DFT results

r²SCAN+rVV10 gives the antipolar Pbca phase of ZrO2 with Ba substituted on 3.12% of the cation sites and 1.56% of the O sites vacant for charge compensation (clamped to the polar phase's (001) plane at +1% biaxial strain, in its own lowest orientation, one quasi-random Zr31BaO63 cell) a Q_Bader(Ba), mean of 1.54 e, a Q_Bader(Zr), mean of 2.68 e and a Q_Bader(O), mean of -1.34 e. PBEsol on rescaled r²SCAN geometries predicts that a free-standing 0.8 nm diameter [110] nanowire of RhAl (space group Pm-3m) (16 atoms per repeat, as Al8Rh8) has a g(E_F), electronic density of states per atom at the Fermi level of 0.364 states/(eV atom).